crystal & space group & case & functional & Seebeck coefficient S at 600 K and zero doping for a scattering rate proportional to the density of states [μV K⁻¹] \\
\hline
thorium oxide telluride & P4/nmm, tetragonal & temperature: 600, bands: hse06 & Boltzmann transport with scattering in proportion to the density of states (r2SCAN's bands fitted to HSE06's, with spin-orbit coupling) & 74 \\
tetradymite (Bi2Te2S) & - & temperature: 600, bands: hse06 & Boltzmann transport with scattering in proportion to the density of states (r2SCAN's bands fitted to HSE06's, with spin-orbit coupling) & -189 \\
B20 ruthenium monosilicide & - & temperature: 600 & scattering in proportion to the density of states in r2SCAN with spin-orbit coupling & 66 \\
Ga4SnSb2Se & I-4 & temperature: 600, bands: hse06 & Boltzmann transport with scattering in proportion to the density of states (r2SCAN's bands fitted to HSE06's, with spin-orbit coupling) & -260 \\